Calculated properties

crystal	space group	case	theory	remark	result
Ir3Zn2	R-3m	(10-11) facet, 7.1 Å film	DFT-r2SCAN	doubtful: it includes the strain energy of another functional's geometry	γ_surf 2.31 J/m²
Cs2AuBr7	I4/mmm	-	DFT-PBEsol	-	bulk modulus B 14 GPa
Cd2Zn3STe4	R3m	(11-20) facet, 6.5 Å film	DFT (LDA)	-	E_vac − E_CBM 3.92 eV
Mg3La4Ge	P4/mmm	(110) facet, 5.6 Å film	HSE12s	-	vacuum work function 3.33 eV